{"formula": "GaAlAs2", "sg": "P1", "case": "Sn substituting for Al (site 1 of 3), 1 in 6", "xc": "DFT-PBE", "remark": "doubtful", "ΔE_sub [eV]": 1.56}
{"formula": "ScInN₂ (11-20) surface", "sg": "P3m1", "case": "t_film = 7.1 Å", "xc": "PW91", "ionization energy [eV]": 4.63}
{"formula": "HfZrO₄ (110) surface", "sg": "I4₁/a", "case": "t_film = 3.6 Å", "xc": "GLLB-SC", "calculated electronic band gap [eV]": 6.63}
{"formula": "AlCu (10-10) surface", "sg": "R-3m", "case": "t_film = 4.8 Å", "xc": "DFT-PBE", "electron work function [eV]": 4.39}
{"formula": "FeCoNi (11-20) surface", "sg": "P3m1", "case": "t_film = 6.0 Å", "xc": "PET-OMat-S (machine-learned potential)", "surface formation energy [J/m2]": 2.21}
{"formula": "Fe2B", "sg": "I4/mcm", "case": "(101) surface, 4.8 Å film", "xc": "DFT-PBEsol", "magnetic moment [Bohr magnetons per atom]": 1.36}
{"formula": "Pd₂GaSb (100) surface", "sg": "Pmn2₁", "case": "t_film = 3.7 Å", "xc": "DFT-PBEsol", "mean nearest-neighbor separation [Å]": 2.453, "extent of the slab's atomic coordinates along the surface normal [Å]": 2.700, "separation of the closest pair of atoms [Å]": 2.389}
{"formula": "SrS", "case": "(001) film, about 12 Å thick, with Mg for the outermost Sr", "xc": "PBE0@PBE", "EA [eV]": 3.69}
{"formula": "baddeleyite-type NbNO (001) surface", "case": "t_film = 7.7 Å", "xc": "DFT (LDA)", "ionization energy [eV]": 6.77}
{"formula": "cristobalite-type BPO4", "sg": "I-4", "case": "neutral P vacancy, 30-atom cell", "xc": "PBEsol+D3", "calculated maximum bandgap in the neighbourhood of the Fermi energy [eV]": 4.608, "calculated electronic gap between occupied and empty levels [eV]": 0.000}
{"formula": "tetragonal ZrO₂ (101) surface", "case": "t_film = 11.8 Å", "xc": "DFT-r2SCAN", "surface formation energy [J/m2]": 1.26, "experiment": "ZrO2 (tetragonal, P42/nmc): mean surface energy = 0.9 J/m² (nanostructure, surface enthalpy, nanocrystalline samples, area from XRD crystallite size, oxide melt solution calorimetry)"}
{"formula": "NiIn₂", "sg": "I4/mcm", "xc": "DFT-PBE", "lattice parameter along the a axis [Å]": 6.450, "unit-cell edge length c [Å]": 5.528, "density [g/cc]": 8.329, "mean nearest-neighbor separation [Å]": 2.752, "separation of the closest pair of atoms [Å]": 2.752}
{"formula": "Cd₆SeSTe₄", "sg": "P3", "xc": "DFT (LDA)", "direction-averaged hole mass mh (harmonic mean) [m_e]": 0.137, "mixing enthalpy with respect to P31m Cd₃SeTe₂ and P31m Cd₃STe₂ [meV/atom]": -0.644}
{"formula": "1T-SnSe₂", "xc": "WC", "calculated minimum direct band gap [eV]": 0.725, "experiment": "smallest direct gap = 1.62 eV (CdI2 type (C6), direct transition, optical absorption)"}
{"formula": "1T-TiSe₂", "xc": "DFT-PBEsol", "remark": "doubtful: it includes the strain energy of another functional's geometry", "E_form [eV per atom]": -1.14}
{"formula": "WMoSe₂S₂", "sg": "P-6m2", "case": "neutral S-on-W antisite (S_{W}), supercell size: 24 atoms, reference: pure elements", "xc": "MACE-MPA-0 (machine-learned potential)", "remark": "doubtful: it includes the strain energy of another functional's geometry", "energy of formation [eV]": 4.86}
{"formula": "perovskite CaMnO₃", "sg": "Pnma", "xc": "SevenNet-0 (machine-learned potential)", "remark": "not the ground state", "average volume per atom [Å3/atom]": 10.9}
{"formula": "Ba₃Si₆N₂O₁₂", "sg": "P-3", "xc": "DFT-r2SCAN", "lattice parameter along the a axis [Å]": 7.520, "unit-cell edge length c [Å]": 6.488, "density [g/cc]": 4.184, "mean nearest-neighbor separation [Å]": 1.774, "avg. distance from Ba to its 6 NNs [Å]": 2.822, "experiment": "a = 7.505, c = 6.47 Å"}
{"formula": "AlP", "sg": "Imm2", "case": "neutral P vacancy, under -1% of biaxial strain in the (110) plane, 32-atom cell", "xc": "DFT-HSE06", "calculated maximum bandgap in the neighbourhood of the Fermi energy [eV]": 1.344, "calculated electronic gap between occupied and empty levels [eV]": 0.205, "M_tot per cell [Bohr magnetons]": 0.998, "largest local magnetic moment (spin contribution) [Bohr magnetons]": 0.088, "experiment": "undoped AlP (F-43m): band gap = 2.49 eV (300 K, indirect)"}
{"formula": "AlBN2", "sg": "P3m1", "case": "(11-20) surface, 4.3 Å film", "xc": "PW91", "EA [eV]": 3.12}
{"formula": "TiNbSi₄ (100) surface", "sg": "Pmma", "case": "t_film = 5.4 Å", "xc": "DFT (LDA)", "electron work function [eV]": 4.58}
{"formula": "InGa₂Al₃As₂P₄", "sg": "Cm", "xc": "DFT (LDA)", "remark": "doubtful: it includes the strain energy of another functional's geometry", "E_form [eV per atom]": -0.42}
{"formula": "Ni2GaAl2", "sg": "P3m1", "case": "(11-20) surface, 4.0 Å film", "xc": "DFT (LDA)", "electron work function [eV]": 4.68}
{"formula": "Ga₃AlAs₄ (11-20) surface", "sg": "P3m1", "case": "t_film = 4.0 Å", "xc": "GLLB-SC", "calculated minimum direct band gap [eV]": 3.257, "experiment": "Ga0.75Al0.25As (alloy, F-43m): band gap = 1.81 eV (film, 300 K, direct, reflectivity)"}
{"formula": "NbMoS4", "sg": "P-6m2", "case": "Sb substituting for Nb, under +3% of biaxial strain in the (0001) plane, 1 in 4", "xc": "r2SCAN+D3(BJ)+SOC", "mean density of states in a window of roughly ±0.4 eV centred on EF [states/eV per atom]": 0.212}
{"formula": "K4BePAs", "sg": "R3m", "xc": "DFT-PBE", "bulk modulus K [GPa]": 17}
{"formula": "RuCuAl₄ (11-20) surface", "sg": "R-3m", "case": "t_film = 6.1 Å", "xc": "SevenNet-l3i5 (machine-learned potential)", "surface formation energy [J/m2]": 1.27}
{"formula": "YSc6InN8", "sg": "Cmmm", "case": "neutral N vacancy (next to 2 In and 4 Sc), 32-atom cell, from the pure elements", "xc": "DFT-PBE", "energy of formation [eV]": 2.05}
{"formula": "Li₂BrCl", "sg": "P4/mmm", "xc": "DFT-PBEsol", "density [g/cc]": 2.967, "mean nearest-neighbor separation [Å]": 2.621, "avg. distance from Br to its 6 NNs [Å]": 2.625, "avg. distance from Cl to its 6 NNs [Å]": 2.625}
{"formula": "WMo₄ (010) surface", "sg": "Fmmm", "case": "t_film = 8.9 Å", "xc": "DFT-PBEsol", "mean nearest-neighbor separation [Å]": 2.650, "extent of the slab's atomic coordinates along the surface normal [Å]": 6.534, "separation of the closest pair of atoms [Å]": 2.641}
{"formula": "GaAlN₂ (110) surface", "sg": "P4/mmm", "case": "t_film = 8.3 Å", "xc": "HSE06@PBE", "calculated minimum direct band gap [eV]": 2.835}
{"formula": "NiCuSi (110) surface", "sg": "F-43m", "case": "t_film = 9.5 Å", "xc": "DFT-PBE", "remark": "doubtful: it includes the strain energy of another functional's geometry", "surface formation energy [J/m2]": 1.31}